DFT results

compound  space group  case  method  strain energy [meV/atom]  τ [GPa]
PbAlS2F  No. 123  under +6.75% shear between [001] and [100]  GGA-PBEsol  13.16  3.641